AgCuIn2Se4 (space group I-42m) / PBEsol (remark: doubtful) / κph ∥ c at room temperature 2.351 W/(m·K)
Ba2MgS2I2 (space group I4/mmm) / r²SCAN (remark: doubtful: two programs disagree under PBEsol) / κph ∥ c at room temperature 0.607 W/(m·K)
InGa3Sb2As2 (space group R3m) / PBEsol (remark: doubtful) / κph ∥ c at room temperature 10.92 W/(m·K)
Rb2TeO4 (space group I4/mmm) / r²SCAN (remark: doubtful: two programs disagree under PBEsol) / κph ∥ c at room temperature 1.756 W/(m·K)
Hg7S6Se (space group R3m) / PBEsol (remark: doubtful; metallic, and in good metals electrons carry most of the heat; the lattice part leaves out scattering by electrons, so may be too high) / κph ∥ c at room temperature 1.096 W/(m·K)
Cd2BeSeTe2 (space group P3m1) / PBEsol (remark: doubtful) / κph ∥ c at room temperature 3.479 W/(m·K)
wurtzite GaAs (space group P6_3mc) / r²SCAN (remark: doubtful: two programs disagree under PBEsol) / κph ∥ c at room temperature 39.64 W/(m·K) [experiment: GaAs (zincblende, F-43m): thermal conductivity 0.455 W/(cm K) (300 K)]
CuIn2PS2 (space group I-4m2) / r²SCAN (remark: doubtful) / κph ∥ c at room temperature 6.247 W/(m·K)
Mg2Cd4ZnS7 (space group R3m) / PBEsol (remark: doubtful) / κph ∥ c at room temperature 6.133 W/(m·K)
Cd2Hg2ZnSe5 (space group R3m) / r²SCAN (remark: doubtful) / κph ∥ c at room temperature 0.524 W/(m·K)
MgCdO2 (space group R3m), biaxially strained by +2.4% in the (0001) plane / r²SCAN (remark: doubtful: two programs disagree under PBEsol) / κph ∥ c at room temperature 15.73 W/(m·K)
ZrCuSiAs-type LaZnAsO (space group P4/nmm) / r²SCAN (remark: doubtful: two programs disagree under PBEsol) / κph ∥ c at room temperature 3.508 W/(m·K)
Mg2HgZnSe4 (space group P-4m2) / r²SCAN (remark: doubtful) / κph ∥ c at room temperature 0.812 W/(m·K)
Al6As5Sb (space group P-4m2) / r²SCAN (remark: doubtful) / κph ∥ c at room temperature 31.24 W/(m·K)
BaZrN2 (space group P4/nmm) / PBEsol (remark: doubtful) / κph ∥ c at room temperature 3.277 W/(m·K)
Mg2Zn3SSe4 (space group R3m) / PBEsol (remark: doubtful) / κph ∥ c at room temperature 7.033 W/(m·K)